At the r2SCAN+rVV10 level, AlN(10$\bar{1}$0) (P6$_{3}$mc) covered by Hf$_{3}$AlN(001) (Cmcm) shows a shortest distance across the interface of 1.96 Å and an interface dipole (ID) of 0.407 eV.
According to r2SCAN+rVV10, Pnma SrV2O6(100) on Fd-3m C(110) has a shortest distance across the interface of 1.38 Å.
At the r2SCAN+rVV10 level, Cd$_{2}$Sr$_{2}$SbAsF$_{2}$ (space group R3m) shows a bulk modulus B of 53 GPa.
At the r2SCAN+rVV10 with HSE06 band edges level, Ti(10$\bar{1}$0) (P6$_{3}$/mmc) on top of BaS(100) (Fm$\bar{3}$m) (remark: this method failed a lab check: a barrier's change between two metals on one substrate) shows an n-type Schottky barrier of 0.259 eV and a p-type Schottky barrier of 2.81 eV.
At the r²SCAN level, Ta2Si (space group P6222) shows a calculated band gap E$_{g}$ of 0.00 eV. As measured, Ta2Si (I4/mcm) has a band gap of 0 eV (metallic, no gap).
According to r2SCAN+rVV10 with HSE06 band edges, Fmmm Cs2P3(001) on P63/mmc MoTe2(0001) has a valence band offset (Cs$_{2}$P$_{3}$ relative to MoTe$_{2}$) of 0.840 eV and a conduction band offset (Cs$_{2}$P$_{3}$ relative to MoTe$_{2}$) of 1.02 eV.
According to r²SCAN, LaBN$_{2}$ (space group P$\bar{1}$) has a bulk modulus B of 128 GPa.
According to r2SCAN with HSE06 band edges, PtSi on top of BeTe(110) (remark: this method failed a lab check: a barrier's change between two contacts on one III–V crystal; this method failed a lab check: a barrier's change between two nitrides or other such compounds on Si or Ge) has an n-type Schottky barrier of 1.72 eV and a p-type Schottky barrier of 0.685 eV.
At the r2SCAN+rVV10 with HSE06 band edges level, Pd$_{3}$Te$_{2}$(010) (Cmcm) on top of SrTiO$_{3}$(100) (Pm$\bar{3}$m) (remark: this method failed a lab check: a barrier's change between two metals on one substrate) shows an n-type Schottky barrier of 1.19 eV and a p-type Schottky barrier of 2.14 eV.
At the HSE06+SOC level, the junction between In$_{0.5}$Al$_{0.3125}$Ga$_{0.1875}$As and GaSb$_{0.125}$As$_{0.875}$ (substrate: InP(001)) shows a conduction band offset (GaSb0.125As0.875 relative to In0.5Al0.3125Ga0.1875As) of -0.101 eV, a valence band offset (In0.5Al0.3125Ga0.1875As relative to GaSb0.125As0.875) of -0.444 eV, a calculated band gap E$_{g}$ of In$_{0.5}$Al$_{0.3125}$Ga$_{0.1875}$As of 1.11 eV and a calculated band gap E$_{g}$ of GaSb0.125As0.875 of 0.569 eV.
According to r2SCAN+rVV10 with HSE06 band edges, RbCl(100) (Fm$\bar{3}$m) on CaO(100) (Fm$\bar{3}$m) has a valence band offset (RbCl relative to CaO) of -2.49 eV and a conduction band offset (RbCl relative to CaO) of -1.51 eV.
According to r2SCAN+rVV10 with HSE06 band edges, MgCl$_{2}$(0001) (P$\bar{3}$m1) on AgGaS$_{2}$(110) (I$\bar{4}$2d) has a valence band offset (MgCl$_{2}$ relative to AgGaS$_{2}$) of -2.49 eV and a conduction band offset (MgCl$_{2}$ relative to AgGaS$_{2}$) of 2.24 eV.